DFT results

According to r²SCAN+rVV10, GaOCl (gallium oxide chloride) (Pca2_1) has a hole self-trapping energy of 0.70 eV and a depth of the self-trapped hole's level of 1.99 eV.